- c-indium sesquioxide, vacant indium site (VIn), charge 0, spin 1/2, on the In site with 6 O at a mean 2.19 Å, about C2 symmetry, nucleus: In with 5 O at 2.05 to 2.21 Å, 3.16 Å from the atom with the most spin, mean of 2 alike: r²SCAN on HSE06 geometries (remark: the sign means little, as η is near 1) quadrupole coupling eQVzz/h of ¹¹⁵In -129 MHz
- HBr adsorbed on hydroxylated anatase TiO2(001), with 4.7 terminal OH per nm², coverage 0.78 per nm², intact: RPBE-D3//r²SCAN+rVV10 (remark: not checked against measurements; the real surface's reconstruction is left out; at best metastable, as a reacted form is lower in r2SCAN+rVV10) adsorption energy (negative if bound) -0.43 eV